According to r2SCAN, Ta substituting for Re in cubic ReO3 (space group Pm-3m) (11.1% Ta) (remark: doubtful: the k-mesh, or the interpolation on it, may be too coarse) has a D(E) averaged from about 0.4 eV below to about 0.4 eV above EF of 0.228 states/eV per atom.